{"formula": "B20 manganese monosilicide", "xc": "r²SCAN", "shear modulus of elasticity [GPa]": 107, "Young's modulus E [GPa]": 269}
{"formula": "Mn3GaN", "sg": "Pm-3m", "xc": "r²SCAN", "shear modulus of elasticity [GPa]": 68, "Young's modulus E [GPa]": 170}